Computed values

1. tetragonal rutile tin dioxide, Hg incorporated on the Sn sublattice (HgSn), charge 0, spin 1, about D2h symmetry, nucleus: Sn with 6 O at 2.04 to 2.07 Å, 3.23 Å from the atom with the most spin, mean of 2 alike: HSE06 hybrid DFT (remark: the isotropic part lacks core polarization) isotropic component of the tin-119 hyperfine tensor 129 MHz, ¹¹⁹Sn dipolar hyperfine coupling T (A∥ = a_iso + 2T) -1.40 MHz